When La2YLuO6 (P3m1, trigonal) is calculated with DFT (PBEsol), the unit-cell parameter a is 3.764 Å, the c is 11.78 Å, the crystal density is 7.325 g cm⁻³, the mean distance to the closest neighbouring atom is 2.289 Å and the shortest nearest-neighbor distance is 2.148 Å.